DFT results

CsCu3Te3 in Pm-3n, No. 223 by r2SCAN+rVV10 => net magnetization 0.00 μB per atom
Li2Pd in I4/mcm, No. 140 by r²SCAN => net magnetization 0.00 μB per atom
Cs2LiS4V in Fddd, No. 70 by r²SCAN => net magnetization 0.00 μB per atom
cesium tetraiodogallate in I222, No. 23 by r2SCAN+rVV10 => net magnetization 0.00 μB per atom
CaMoO3 in Imma by r²SCAN => net magnetization 0.00 μB per atom
B3N3P4Se2 in P3, No. 143 by r²SCAN => net magnetization 0.00 μB per atom
lithium calcium orthosilicate in Cm, No. 8 by r²SCAN => net magnetization 0.00 μB per atom
lithium bismuthate in Pnma, No. 62 by r²SCAN => net magnetization 0.00 μB per atom
CsLiSe2Zn in I-4m2, No. 119 by r2SCAN+rVV10 => net magnetization 0.00 μB per atom
SrTiF6 in R-3 by r²SCAN => net magnetization 0.00 μB per atom
O4PtSiSn3 in R3m, No. 160 by r2SCAN+rVV10 => net magnetization 0.00 μB per atom
La3Th in Pm-3m by r²SCAN => net magnetization 0.00 μB per atom
Se5Y6 in C2/m, No. 12 by PBEsol => net magnetization 0.00 μB per atom
fluorite-type NbH2 in Fm-3m by r2SCAN+rVV10 => net magnetization 0.00 μB per atom
As2Na2Sn in Cmc21, No. 36 by r2SCAN+rVV10 => net magnetization 0.00 μB per atom
SrZnH4 in Cmc21 by r²SCAN => net magnetization 0.00 μB per atom